At the GGA-PBE level, Rh3Ge (space group Pm-3m) (on the lattice of Pd3Ge) shows an elastic constant C44 of 71.57 GPa, a Poisson's ratio (Hill average) of 0.379, a longitudinal speed of sound in a polycrystal of 4.454 km/s, a transverse speed of sound in a polycrystal of 1.965 km/s and an elastic Debye temperature of 266.6 K.